First-principles data

According to an index that was given by hand, USe2Br2 [No. 2] (gap: HSE06, wavelength: 193, period: 100, width: 30, height: 150) (remark: with an index that was given by hand) has a wire-grid extinction ratio at 193 nm of 22.2 dB, a wire-grid transmittance at 193 nm of 28 %, a film's refractive index n at 193 nm of 1.74 and a film's extinction coefficient k at 193 nm of 1.24.

According to Meep, on r²SCAN, Li2IrIn8 [P4/mmm] has a wire-grid extinction ratio at 193 nm of 5.9 dB and a wire-grid transmittance at 193 nm of 25 %.

At the Meep, on r²SCAN+U with the gap of HSE06 level, V2Si2O7 [P-1] shows a wire-grid extinction ratio at 193 nm of 7.2 dB and a wire-grid transmittance at 193 nm of 64 %.

According to an index that was given by hand, Fe7Ta6 mu phase (gap: HSE06, wavelength: 193, period: 100, width: 30, height: 150) (remark: with an index that was given by hand) has a wire-grid extinction ratio at 193 nm of 11.5 dB, a wire-grid transmittance at 193 nm of 28 %, a film's refractive index n at 193 nm of 0.93 and a film's extinction coefficient k at 193 nm of 2.15.

According to Meep, on PBEsol, beta-Rh2As (gap: HSE06, wavelength: 193, period: 100, width: 30, height: 150) has a wire-grid extinction ratio at 193 nm of 26.5 dB and a wire-grid transmittance at 193 nm of 29 %.

According to Meep, on r²SCAN+rVV10, La10Si8O3 [No. 191] has a wire-grid extinction ratio at 193 nm of 17.4 dB and a wire-grid transmittance at 193 nm of 28 %.

At the Meep, on r²SCAN level, InZn5Ti6 [No. 123] shows a wire-grid extinction ratio at 193 nm of 27.2 dB and a wire-grid transmittance at 193 nm of 29 %.

At the Meep, on r²SCAN+rVV10 with the gap of HSE06 level, SnCdCu2Te4 [No. 121] (gap: HSE06, wavelength: 193, period: 100, width: 30, height: 150) shows a wire-grid extinction ratio at 193 nm of 23.5 dB and a wire-grid transmittance at 193 nm of 30 %.

At the Meep, on r²SCAN+rVV10 level, InAs2Te4 [No. 166] shows a wire-grid extinction ratio at 193 nm of 11.5 dB and a wire-grid transmittance at 193 nm of 23 %.

According to Meep, on r²SCAN+rVV10, Sc3Se3S [No. 221] has a wire-grid extinction ratio at 193 nm of 19.4 dB and a wire-grid transmittance at 193 nm of 27 %.

According to Meep, on r²SCAN with the gap of VASP's r²SCAN, Re2MgBa3O9 [No. 164] (gap: own, wavelength: 193, period: 100, width: 30, height: 150) has a wire-grid extinction ratio at 193 nm of 7.9 dB and a wire-grid transmittance at 193 nm of 60 %.

At the Meep, on r²SCAN level, Cd2Au3Ba [No. 63] shows a wire-grid extinction ratio at 193 nm of 6.1 dB and a wire-grid transmittance at 193 nm of 19 %.